- ZrGe₂Si₃N₈ [C2]: GGA-PBEsol (remark: without LO-TO splitting) maximum zone-center phonon frequency (no LO-TO splitting) 939 cm-1
- Y₂Cr₅Ga₉ [I4/mmm]: GGA-PBE volume 16.3 Å^3/atom
- ordered Sn₀.₅Ge₀.₅S₁.₅Se₀.₅ [P1], under biaxial strain of +1.5% in the (001) plane: DFT-LDA (remark: doubtful) hole conductivity effective mass (directional harmonic mean) 0.689 m_0
- Co₃Ni₂Si₁₀ [C2/m]: PET-OMat-S (machine-learned potential) (remark: without LO-TO splitting) maximum zone-center phonon frequency (no LO-TO splitting) 386 cm-1